Simulation summary

With PBEsol, we obtain for As3 B4 In2 Sb3 [P3m1] a C33 of 196.1 GPa, a C44 of 28.64 GPa, a Poisson's ratio νH in the Hill approximation of 0.280, a Vickers hardness (empirical model) of 6.286 GPa, a polycrystalline longitudinal sound velocity of 4.797 km/s and a vt (polycrystal) of 2.650 km/s.
Calculations on Ga3B2NSb4 [R3m] with optB86b-vdW yield a density of states within about 0.2 eV of the Fermi energy of 0.182 states/eV per atom.